Computed values

| Crystal | Space group | Case | Functional | Calculated band gap [eV] | lab value |
|---|---|---|---|---|---|
| Ac2 Hf1 N2 Se2 | #139 | using the Ac2HfN2S2 cell parameters | revPBE0 | 2.7 | - |
| B2 VRu | #221 | at a pressure of 16 GPa | HISS | 0.0 | VRu (CsCl type, Pm-3m) at ambient pressure: band gap 0 eV (a metal, no gap) |
| Ca2 Ge3 Mg1 Pt4 | #115 | under biaxial strain of -3% in the (110) plane | HISS | 0.0 | - |
| C4H12I4N2 | #2 | - | HSE06+D3 | 2.8 | - |
| Bi2 Pb1 Se2 Te2 | #10 | - | HSE | 0.8 | - |
| Ge1 Ir2 Si1 Zr1 | #107 | using the ZrNi2SiGe cell parameters | LDA | 0.0 | - |
| Bi1 Mo1 N3 | #40 | uniaxial ε_[100] = +2%, ε_⊥ = 0 | HSE | 1.4 | - |
| Au2 Na1 P2 Rb3 | #6 | - | HSE | 1.3 | - |
| CaSnSb2O8 | Cmmm | - | rSCAN | 1.4 | - |
| Cs2TlPO4 | Imm2 | - | GW (G₀W₀@r2SCAN) | 5.5 | - |
| Cd1 Ni3 | #25 | - | HSEsol | 0.0 | - |
| Pd1 S2 Tl2 | #36 | using the K2PdS2 cell parameters | HSE | 0.6 | - |